DFT results

We ran r2SCAN-D4//ωB97X-D3(BJ) on gas-phase O⁺ formation via e⁻ + CrO → Cr + O⁺ + 2e⁻ (remark: not checked against measurements) and found that its thermodynamic threshold (T = 0 K) is 18.36 eV.